Simulation summary

Calculations on a Ge dopant on a Ga site in InGaS2 (space group R3m) (1-in-7 replacement) with PBE+D3 yield a theoretical largest spacing between adjacent energy levels near the Fermi level of 0.582 eV and a theoretical gap between the highest occupied and lowest unoccupied levels of 0.000 eV.

Calculations on a neutral interstitial Cu atom in pyrochlore indium germanate (periodic cell with 44 atoms) with revPBE+D3(BJ) (remark: doubtful) yield a theoretical largest spacing between adjacent energy levels near the Fermi level of 0.290 eV. In the lab, undoped In2Ge2O7 (C2/m) shows a band gap of 4.43 eV.

With HSE06 hybrid DFT, we obtain for a neutral Ge-site vacancy (site 1 of 2) in SnGe2N4 (space group P21/m) (periodic cell with 28 atoms) a theoretical largest spacing between adjacent energy levels near the Fermi level of 1.404 eV, a theoretical gap between the highest occupied and lowest unoccupied levels of 1.404 eV, a net magnetic moment of the simulation cell (spin only) of 4 μB and a highest spin moment of any atom of 0.681 μB.

Calculations on titanium orthosilicate (TiSiO4) (space group C2) with HSE06 hybrid DFT yield a theoretical largest spacing between adjacent energy levels near the Fermi level of 5.598 eV and a theoretical gap between the highest occupied and lowest unoccupied levels of 5.598 eV.